Task: estimate the DFT-HSE06 result for the Co_La defect in hexagonal lanthanum oxide (charge +3, spin 5/2, about Cs symmetry, nucleus: Co with 4 O at 1.79 to 1.83 Å, part of the defect and with the most spin) (remark: transition-metal guests' couplings missed their lab check; a lower, rearranged state exists; the orbital term is left out, and may be large).
Answer: ⁵⁹Co isotropic hyperfine parameter a -151 MHz and ⁵⁹Co dipolar hyperfine term A_dip (A_∥ = A_iso + 2A_dip) -1.92 MHz

Task: estimate the r²SCAN on HSE06 geometries result for Co on Ti's site in anatase TiO2 (space group I41/amd) (charge +2, spin 3/2, about C1 symmetry, nucleus: Co with 6 O at 1.76 to 1.93 Å, part of the defect and with the most spin) (remark: transition-metal guests' couplings missed their lab check; a lower, rearranged state exists; the orbital term is left out, and may be large; in a test radical the isotropic part was over 25% off the all-electron value).
Answer: ⁵⁹Co isotropic hyperfine parameter a -78.8 MHz and ⁵⁹Co dipolar hyperfine term A_dip (A_∥ = A_iso + 2A_dip) -28.1 MHz

Q: What does r²SCAN on HSE06 geometries give for Co on Hf's site in HfSiO4 (space group I41/amd) (charge +1, spin 3, about C1 symmetry, nucleus: Co with 5 O at 1.93 to 2.13 Å, part of the defect and with the most spin) (remark: transition-metal guests' couplings missed their lab check; a lower, rearranged state exists; the ground state is unsure; the orbital term is left out, and may be large; in a test radical the isotropic part was over 25% off the all-electron value)?
A: The ⁵⁹Co isotropic hyperfine parameter a is -101 MHz and the ⁵⁹Co dipolar hyperfine term A_dip (A_∥ = A_iso + 2A_dip) is 20.4 MHz.

Task: estimate the DFT-HSE06 result for the Co_Ti defect in antiferrodistortive strontium titanate (charge 0, spin 1/2, about C1 symmetry, nucleus: Co with 6 O at 1.82 to 1.95 Å, part of the defect and with the most spin) (remark: transition-metal guests' couplings missed their lab check; some of the distortion may be the host's own; the orbital term is left out, and may be large).
Answer: ⁵⁹Co isotropic hyperfine parameter a -113 MHz and ⁵⁹Co dipolar hyperfine term A_dip (A_∥ = A_iso + 2A_dip) -181 MHz

Q: What does DD-PBE0 on HSE06 geometries give for the Co_i defect in sapphire (alumina) (charge 0, spin 1/2, about C1 symmetry, nucleus: Co with 4 O at 1.91 to 2.24 Å and 1 Al at 2.07 Å, part of the defect and with the most spin) (remark: transition-metal guests' couplings missed their lab check; this charge is never the stable one; the orbital term is left out, and may be large)?
A: The ⁵⁹Co isotropic hyperfine parameter a is -616 MHz and the ⁵⁹Co dipolar hyperfine term A_dip (A_∥ = A_iso + 2A_dip) is -159 MHz.